c-BN, O_N, charge 0, spin 1/2, about Td symmetry, nucleus: B with 3 N at 1.53 Å and 1 O at 1.65 Å, with the most spin, mean of 4 alike
functional: r²SCAN on HSE06 geometries
remark: this charge is never the stable one; may not be the lowest state of this charge; not fully relaxed; the cell is far too small for this state; in a test radical the isotropic part was over 25% off the all-electron value
isotropic component of the boron-11 hyperfine interaction: 7.99 MHz
b(¹¹B) (A∥ = a + 2b): 2.91 MHz